We ran GGA-PBE on NbOF in No. 160 and found that its E_form is -2.36 eV atom⁻¹.
When NiF3 in R-3 (element: Ni) is calculated with r2SCAN+U+V (U and V by linear response), the maximum local magnetic moment (r2SCAN+U+V) is 1.76 Bohr magnetons.
We ran r²SCAN on LiNiF4 in P21/c (remark: the magnetic order is undecided) and found that its maximum local moment m_max is 0.89 Bohr magnetons, its magnetisation μ0M is 0.19 T and its energy advantage of parallel spin alignment over the best alternative arrangement is 0.0 meV per magnetic atom.
We ran r²SCAN on V₃SiC in No. 63 and found that its net magnetization is 0.00 Bohr magnetons per atom.
We ran HSEsol on Cs₃AsS₃ in No. 198 and found that its E_form is -1.06 eV atom⁻¹.
When Ba₂Co₂O₅ in No. 15 (element: Co) is calculated with PBEsol+U+V (U and V by linear response), the maximum local magnetic moment (PBEsol+U+V) is 2.60 Bohr magnetons.
When KNbS2 in P63/mmc is calculated with LAK, the calculated Eg,dir − Eg (LAK) is 0.40 eV.
When BaBe₂N₂ in No. 26 is calculated with r2SCAN+rVV10, the E_form is -0.91 eV atom⁻¹.
We ran r2SCAN+rVV10 on TlCaI₃ in No. 221 and found that its E_form is -1.26 eV atom⁻¹.
When ThScAs in No. 139 is calculated with r²SCAN, the calculated band gap is 0.00 eV.
When ScHf₄Ga₄Sb in No. 59 is calculated with r²SCAN, the ρ_calc is 9.73 g/cm^3, the energy relative to competing phases is 59 meV per atom, the atomization energy per atom is 4.99 eV atom⁻¹ and the density of states at the Fermi level is 0.37 per eV per atom.
We ran r²SCAN on LiOsO₃ in No. 173 and found that its E_form is -1.47 eV atom⁻¹.